{"compound": "RhIn", "space_group": "R-3m", "method": "LDA", "electronic DOS in a window of about ±0.4 eV centered on the Fermi energy [states/eV per atom]": 0.493}
{"compound": "HfNb2Al", "space_group": "P4/mmm", "method": "PBEsol", "bulk modulus B0 [GPa]": 141}
{"compound": "ZrTiFeAl₃", "space_group": "R3m", "method": "LDA+SOC", "theoretical bandgap [eV]": 0.0}
{"compound": "calcium fluoride", "space_group": "Pnnm", "method": "B3PW91", "theoretical min. direct gap [eV]": 9.306, "experiment": "CaF2 (fluorite, Fm-3m): smallest direct gap 11.7 eV (single crystal, Γ15-Γ1 interband transition, above exciton peak, reflection spectra)"}